* As2HfO7 (P2_1/c, #14): r2SCAN meta-GGA electron mass (along a) 0.57 m_e, electron mass (along b) 0.58 m_e, electron mass (normal to the ab plane) 0.63 m_e
* Ga2InLa3 (P4/mmm, #123): r2SCAN meta-GGA states at the Fermi level per eV per atom of its element (La 5d) 0.52, states at the Fermi level per eV per atom of its element (La 4f) 0.066, states at the Fermi level per eV per atom of its element (In 5s) 0.034, states at the Fermi level per eV per atom of its element (In 5p) 0.23, states at the Fermi level per eV per atom of its element (Ga 4s) 0.035, states at the Fermi level per eV per atom of its element (Ga 4p) 0.24
* La2CuRhO6 (P21/m): r2SCAN meta-GGA formation energy -2.33 eV/atom
* BiRb (P2_1/c, #14): r2SCAN+rVV10 bulk modulus 12 GPa
* BaGdFe2O5 (Pmma): r2SCAN+U shifted to the HSE06 gap computed onset above band gap 0.46 eV, onset of direct absorption at 10 per μm 3.28 eV, direct absorption at 589 nm 0.15 per μm, efficiency of an ideal solar cell 0.5 μm thick by direct absorption 7.9 %
* Sr2Pd6Bi (C2/m): r2SCAN meta-GGA states at the Fermi level per eV per atom of its element (Sr 4d) 0.27, states at the Fermi level per eV per atom of its element (Pd 4d) 0.37, states at the Fermi level per eV per atom of its element (Bi 6s) 0.078, states at the Fermi level per eV per atom of its element (Bi 6p) 0.84
* Ca2P2Zn (Cmc2_1, #36): r2SCAN meta-GGA mean Bader charge (Ca) 1.43 e, mean Bader charge (Zn) 0.44 e, mean Bader charge (P) -1.65 e
* B2FeLi3O6 (P-1, #2): r2SCAN+U computed band gap 2.99 eV
* MnNi15Sb4 (P4/mmm, #123): r2SCAN meta-GGA volume 12.3 Å³/atom
* KSe2Tm (R-3m, #166): r2SCAN+rVV10 (remark: 4f levels left out) energy above hull 0.0 meV/atom, density 5.50 g/cm³
* C4H12F6N10Si (P-1): r2SCAN+rVV10 elastic constant (C24) 9.5 GPa, elastic constant (C25) -5.6 GPa, elastic constant (C26) -2.6 GPa, elastic constant (C34) 16.3 GPa, elastic constant (C35) -7.4 GPa, elastic constant (C36) -4.9 GPa
* AuIn2Ni2 (P4/mbm, #127): r2SCAN meta-GGA formation energy -0.13 eV/atom
* Br4GeYb (P2/m, #10): r2SCAN+rVV10 electrons per atom (filled shells, Yb 5d) 1.0, band centre from the valence band top (filled shells, Yb 5d) -5.36 eV, electrons per atom (filled shells, Yb 4f) 13.9, band centre from the valence band top (filled shells, Yb 4f) -0.10 eV, electrons per atom (filled shells, Ge 4s) 1.9, band centre from the valence band top (filled shells, Ge 4s) -8.58 eV
* GaHf3 (Pm-3m, #221): r2SCAN meta-GGA formation energy -0.26 eV/atom
* Ta6Ti2W (P-3m1, #164): r2SCAN meta-GGA states at Fermi level with spin-orbit coupling 1.17 per eV per atom, cohesive energy with spin-orbit coupling 6.87 eV/atom
* CoSnY4 (C2/c, #15): r2SCAN meta-GGA electrons per atom (filled shells, Sn 5p) 3.2, band centre from the Fermi level (filled shells, Sn 5p) -2.13 eV